Simulation summary

When a Zr dopant on an Al site in sapphire (aluminum oxide) (charge 0, spin 1/2, about C1 symmetry, nucleus: Al with 6 O at 1.84 to 1.97 Å, 3.57 Å from the atom with the most spin) is calculated with PBEsol on HSE06 geometries (remark: the sign means little, as η is near 1), the quadrupole coupling eQVzz/h of ²⁷Al is 2.42 MHz.